Simulation summary

Cd6SSe4Te (P3m1) was studied in Stillinger-Weber (force field), where its polycrystalline shear modulus in the Voigt-Reuss-Hill approximation equals 29.28 GPa, its polycrystalline Young's modulus (Hill) equals 73.90 GPa, its single-crystal elastic constant C11 equals 90.83 GPa, its single-crystal elastic constant C12 equals 32.80 GPa, its single-crystal elastic constant C13 equals 29.95 GPa and its single-crystal elastic constant C33 equals 99.01 GPa. Within PET-OMat-S (machine-learned potential), rhombohedral AlZnPSe (R3m, No. 160) is found to have a polycrystalline shear modulus in the Voigt-Reuss-Hill approximation of 37.56 GPa, a polycrystalline Young's modulus (Hill) of 95.19 GPa, a single-crystal elastic constant C11 of 124.7 GPa, a single-crystal elastic constant C12 of 42.89 GPa, a single-crystal elastic constant C13 of 35.35 GPa and a single-crystal elastic constant C33 of 136.5 GPa. Within PET-MAD-S 1.6 (machine-learned potential), monoclinic La6As2PSb3 (C2/m, No. 12) is found to have a polycrystalline shear modulus in the Voigt-Reuss-Hill approximation of 36.81 GPa, a polycrystalline Young's modulus (Hill) of 89.88 GPa, a highest phonon frequency at q = 0 for the cell used in the calculation of 195.7 cm-1, a formation energy referenced to the R-3m phases of La2AsSb and La2PSb of 0.414 meV atom⁻¹, a Poisson's ratio (Hill) of 0.221 and a longitudinal wave velocity of the polycrystalline aggregate of 4.132 km s⁻¹. tetragonal ZrYSb (P4/nmm, No. 129) was studied in PET-MAD-S 1.6 (machine-learned potential), where its polycrystalline shear modulus in the Voigt-Reuss-Hill approximation equals 34.24 GPa, its polycrystalline Young's modulus (Hill) equals 88.80 GPa, its single-crystal elastic constant C11 equals 95.63 GPa, its single-crystal elastic constant C12 equals 70.29 GPa, its single-crystal elastic constant C13 equals 44.39 GPa and its single-crystal elastic constant C33 equals 148.2 GPa. Within MACE-MPA-0 (machine-learned potential), hexagonal AlNiZnHf (P6_3mc, No. 186) is found to have a polycrystalline shear modulus in the Voigt-Reuss-Hill approximation of 75.65 GPa, a polycrystalline Young's modulus (Hill) of 192.4 GPa, a single-crystal elastic constant C11 of 240.0 GPa, a single-crystal elastic constant C12 of 93.33 GPa, a single-crystal elastic constant C13 of 82.66 GPa and a single-crystal elastic constant C33 of 264.9 GPa. Within DFT (PBEsol), cubic SnZrRaBaO6 (F-43m, No. 216) is found to have a polycrystalline shear modulus in the Voigt-Reuss-Hill approximation of 94.41 GPa, a polycrystalline Young's modulus (Hill) of 236.0 GPa, a highest phonon frequency at q = 0 for the cell used in the calculation of 750.3 cm-1, a formation energy referenced to the Fm-3m phases of Ra2ZrSnO6 and Ba2ZrSnO6 of 1.523 meV atom⁻¹, a Poisson's ratio (Hill) of 0.250 and a longitudinal wave velocity of the polycrystalline aggregate of 6.082 km s⁻¹. Within PBEsol+U, rhombohedral CoAuS2 (R-3m, No. 166) is found to have a polycrystalline shear modulus in the Voigt-Reuss-Hill approximation of 46.74 GPa, a polycrystalline Young's modulus (Hill) of 123.9 GPa, a highest phonon frequency at q = 0 for the cell used in the calculation of 445.0 cm-1, a Poisson's ratio (Hill) of 0.325, a longitudinal wave velocity of the polycrystalline aggregate of 4.699 km s⁻¹ and a transverse wave speed cT in a polycrystalline solid of 2.391 km s⁻¹. Within DFT (r2SCAN), monoclinic strontium dioxide (C2/c, No. 15) is found to have a polycrystalline shear modulus in the Voigt-Reuss-Hill approximation of 31.82 GPa, a polycrystalline Young's modulus (Hill) of 82.93 GPa, a Poisson's ratio (Hill) of 0.303, a longitudinal wave velocity of the polycrystalline aggregate of 5.068 km s⁻¹, a transverse wave speed cT in a polycrystalline solid of 2.694 km s⁻¹ and a Debye temperature from elastic constants of 362.6 K. tetragonal AlGaNAs (P-4m2, No. 115) was studied in PET-OMat-S (machine-learned potential), where its polycrystalline shear modulus in the Voigt-Reuss-Hill approximation equals 51.18 GPa, its polycrystalline Young's modulus (Hill) equals 130.7 GPa, its single-crystal elastic constant C11 equals 184.2 GPa, its single-crystal elastic constant C12 equals 34.08 GPa, its single-crystal elastic constant C13 equals 74.91 GPa and its single-crystal elastic constant C33 equals 141.9 GPa. Within PET-OMAD-S (machine-learned potential), monoclinic disilver carbonate (P = 4 GPa) is found to have a polycrystalline shear modulus in the Voigt-Reuss-Hill approximation of 23.99 GPa, a polycrystalline Young's modulus (Hill) of 66.58 GPa, a Poisson's ratio (Hill) of 0.388, a longitudinal wave velocity of the polycrystalline aggregate of 4.436 km s⁻¹, a transverse wave speed cT in a polycrystalline solid of 1.901 km s⁻¹ and a Debye temperature from elastic constants of 283.4 K. Li2GaBS4 (I-4) was studied in PET-OMat-S (machine-learned potential), where its polycrystalline shear modulus in the Voigt-Reuss-Hill approximation equals 27.69 GPa, its polycrystalline Young's modulus (Hill) equals 70.78 GPa, its single-crystal elastic constant C11 equals 86.72 GPa, its single-crystal elastic constant C12 equals 27.65 GPa, its single-crystal elastic constant C13 equals 45.15 GPa and its single-crystal elastic constant C33 equals 68.72 GPa. HfGeSe (P4/nmm) was studied in DFT (PBEsol), where its polycrystalline shear modulus in the Voigt-Reuss-Hill approximation equals 79.48 GPa, its polycrystalline Young's modulus (Hill) equals 196.2 GPa, its single-crystal elastic constant C11 equals 210.4 GPa, its single-crystal elastic constant C12 equals 83.27 GPa, its single-crystal elastic constant C13 equals 79.19 GPa and its single-crystal elastic constant C33 equals 204.3 GPa. Within DFT (r2SCAN), α-Zr2N2S is found to have a polycrystalline shear modulus in the Voigt-Reuss-Hill approximation of 84.81 GPa, a polycrystalline Young's modulus (Hill) of 217.9 GPa, a single-crystal elastic constant C11 of 288.3 GPa, a single-crystal elastic constant C12 of 139.9 GPa and a single-crystal elastic constant C13 of 100.5 GPa. Within PET-OMat-S (machine-learned potential), Be2Ge2P3Bi (C2) is found to have a polycrystalline shear modulus in the Voigt-Reuss-Hill approximation of 45.28 GPa, a polycrystalline Young's modulus (Hill) of 111.0 GPa, a Poisson's ratio (Hill) of 0.226, a longitudinal wave velocity of the polycrystalline aggregate of 5.157 km s⁻¹, a transverse wave speed cT in a polycrystalline solid of 3.068 km s⁻¹ and a Debye temperature from elastic constants of 372.1 K. Within PET-OMAD-S (machine-learned potential), rhombohedral Al4GaAs3N2 (R3m, No. 160) is found to have a polycrystalline shear modulus in the Voigt-Reuss-Hill approximation of 34.49 GPa, a polycrystalline Young's modulus (Hill) of 91.39 GPa, a single-crystal elastic constant C11 of 121.2 GPa, a single-crystal elastic constant C12 of 66.23 GPa, a single-crystal elastic constant C13 of 54.95 GPa and a single-crystal elastic constant C33 of 199.8 GPa. MgBeZn4Se2Te4 (Cm) was studied in PET-OMAD-S+D3(BJ) (machine-learned potential), where its polycrystalline shear modulus in the Voigt-Reuss-Hill approximation equals 23.35 GPa, its polycrystalline Young's modulus (Hill) equals 61.40 GPa, its highest phonon frequency at q = 0 for the cell used in the calculation equals 466.3 cm-1, its formation energy referenced to the Imm2 phases of BeZn2SeTe2 and MgZn2SeTe2 equals 1.311 meV atom⁻¹, its Poisson's ratio (Hill) equals 0.315 and its longitudinal wave velocity of the polycrystalline aggregate equals 3.998 km s⁻¹.